We ran HSE06 on Pd substituting for Co in WMoIr3Co3 [P-6m2] (1 in 9) (remark: doubtful: it includes the strain energy of another functional's geometry) and found that its substitution energy is -0.42 eV. We ran MS2 on Al substituting for Sn (site 2 of 2) in Sn3Si5 [P-4m2] (1 in 12) (remark: doubtful: it includes the strain energy of another functional's geometry) and found that its substitution energy is 0.03 eV. We ran r2SCAN on the Zn_Cu defect in Cu1 In2 P1 Se2 [I4̄m2, tetragonal] (1 in 5) and found that its substitution energy is 0.01 eV. We ran MS0 on the Pd_Cu defect in Ba1 Cu1 Si1 [P6̄m2, hexagonal] (1 in 12) (remark: doubtful: it includes the strain energy of another functional's geometry) and found that its substitution energy is -0.90 eV. When the P_O defect (site 2 of 3) in Hf2 O7 Sr3 [Ccce, orthorhombic] (1 in 14) is calculated with HSE06 (remark: doubtful: it includes the strain energy of another functional's geometry), the substitution energy is 6.52 eV. We ran r²SCAN+rVV10+SOC on the Pd_Pt defect (8-fold site) in Pt2 Te1 [C2/m, monoclinic] (1 in 24) (remark: doubtful: it includes the strain energy of another functional's geometry) and found that its substitution energy is -0.24 eV. When Cd substituting for Al in Sc3Pt2Al [C2/m] (1 in 6) is calculated with r²SCAN+SOC (remark: doubtful: it includes the strain energy of another functional's geometry), the substitution energy is 0.52 eV. When the Ga_Hg defect (site 2 of 2) in ordered Cd₀.₂Hg₀.₈Te [Cm, monoclinic] (1 in 12) is calculated with LDA (remark: doubtful), the substitution energy is 0.21 eV. We ran MS1 on the Lu_In defect in φ-AgIn₂ (1 in 16) (remark: doubtful: it includes the strain energy of another functional's geometry) and found that its substitution energy is -1.02 eV. When Ca substituting for Ru in RuB2 [Pmmn] (1 in 8) is calculated with TM (remark: doubtful: it includes the strain energy of another functional's geometry), the substitution energy is 4.57 eV. We ran HSE06 on the Ge_Bi defect in Bi1 H1 In1 Rb1 [R3m, rhombohedral] (1 in 8) and found that its substitution energy is 1.31 eV. When K substituting for Rb in RbCu2VS4 [Ama2] (1 in 4) is calculated with mBEEF (remark: doubtful: it includes the strain energy of another functional's geometry), the substitution energy is 0.18 eV. When the Pb_Sb defect (site 1 of 2) in Bi1 Sb5 Sc8 [I4̄, tetragonal] (1 in 10) is calculated with PET-OMat-S (machine-learned potential), the substitution energy is 1.12 eV. When the In_Cd defect (next to 2 S and 2 Se) in Cd5 S4 Se2 Zn1 [Pmm2, orthorhombic] (1 in 20) is calculated with LDA (remark: doubtful: it includes the strain energy of another functional's geometry), the substitution energy is 0.61 eV. When the C_N defect (next to 1 Nb, 1 Ta and 4 Ti) in N4 Nb1 Ta1 Ti2 [I4/mmm, tetragonal] (1 in 20) is calculated with HSE06, the substitution energy is 0.77 eV. We ran OFR2 on the Cu_Pt defect (next to 2 Pt, 4 Si, 4 Ti and 2 Zr) in Pt2 Si2 Ti1 Zr1 [Pmc2₁, orthorhombic] (1 in 8) (remark: doubtful: it includes the strain energy of another functional's geometry) and found that its substitution energy is 1.55 eV. When the P_N defect (next to 3 Mg and 3 Mo) in Mg1 Mo2 N4 Zn1 [P3̄m1, trigonal] (1 in 16) is calculated with optB88-vdW (remark: doubtful: it includes the strain energy of another functional's geometry), the substitution energy is 3.41 eV. We ran LDA on the Br_Se defect (site 1 of 2) in Ge3 Se4 Te1 Y8 [R3̄m, rhombohedral] (1 in 8) (remark: doubtful: it includes the strain energy of another functional's geometry) and found that its substitution energy is 1.20 eV. When the Cd_Ca defect (12-fold site) in B2 Ca3 Pd9 Sn1 [P3̄m1, trigonal] (1 in 6) is calculated with PET-OMAD-S (machine-learned potential), the substitution energy is 1.00 eV. When the P_S defect (site 2 of 2) in Ge3 S2 Se1 [P2₁/m, monoclinic] (1 in 8) is calculated with rVV10, the substitution energy is 1.44 eV. When the Si_N defect (site 3 of 7) in N7 Sc4 Y3 [Imm2, orthorhombic] (1 in 14) is calculated with r²SCAN+rVV10, the substitution energy is 6.24 eV. We ran HSE06 on the Sb_P defect (next to 4 Cu and 3 Zr) in Cu2 P3 Zr2 [P1̄, triclinic] (1 in 12) and found that its substitution energy is 1.83 eV. When the Fe_Pt defect (13-fold site) in Ge1 Pd1 Pt2 [Fmmm, orthorhombic] (1 in 16) is calculated with HSE06 (remark: doubtful: it includes the strain energy of another functional's geometry), the substitution energy is 0.22 eV. We ran PBEsol on Co substituting for Ir (site 1 of 3) in La2TiIr4Ge3 [C222] (1 in 12) and found that its substitution energy is 0.60 eV. We ran PBEsol on Zn substituting for In (site 1 of 6) in Au5Ag4In6 [Cm] (1 in 18) and found that its substitution energy is 0.54 eV. When the S_P defect (site 1 of 2) in Al3 P2 Sb1 [P3m1, trigonal] (1 in 18) is calculated with HSE06 (remark: doubtful: it includes the strain energy of another functional's geometry), the substitution energy is 0.51 eV. We ran LDA on the Zr_Hf defect in Ga1 Hf2 Mn3 [R3̄m, rhombohedral] (1 in 8) (remark: doubtful: it includes the strain energy of another functional's geometry) and found that its substitution energy is 0.09 eV. When the Al_Sn defect (next to 11 Ag and 1 Sn) in Ag8 Sn3 [C2/m, monoclinic] (1 in 9) is calculated with r²SCAN+SOC (remark: doubtful: it includes the strain energy of another functional's geometry), the substitution energy is -0.22 eV. When the Al_B defect (site 1 of 2) in B4 Ga1 P5 [Imm2, orthorhombic] (1 in 12) is calculated with PBEsol, the substitution energy is 0.58 eV. We ran PBEsol on Ga substituting for Ni in NiC4N6 [P42/mnm] (1 in 4) and found that its substitution energy is -1.20 eV. When Cl substituting for S (next to 5 Pb and 1 Sn) in Pb4SnS5 [C2/m] (1 in 15) is calculated with PBEsol (remark: doubtful), the substitution energy is -0.63 eV. When the Se_Sb defect (next to 3 Al and 1 Ga) in ordered Ga₀.₆₂₅Al₀.₃₇₅Sb [Cmm2, orthorhombic] (1 in 16) is calculated with HSE06 (remark: doubtful: it includes the strain energy of another functional's geometry), the substitution energy is 0.15 eV.